Calculated properties

TiMoIr2Co4 [Cmmm] / SevenNet-l3i5 (machine-learned potential) / shear modulus (VRH average): 72.79 GPa / Young's modulus (Voigt–Reuss–Hill average): 193.9 GPa / ν_VRH: 0.332 / polycrystalline longitudinal elastic wave velocity vl: 4.821 km/s / shear sound speed (polycrystalline): 2.417 km/s / Debye temperature from elastic constants: 345.7 K
Li2CdGeS4 [I-42m] / DFT-PBEsol / shear modulus (VRH average): 17.27 GPa / Young's modulus (Voigt–Reuss–Hill average): 45.85 GPa / elastic stiffness coefficient c11: 64.91 GPa / elastic stiffness coefficient c12: 45.32 GPa / elastic stiffness coefficient c13: 34.03 GPa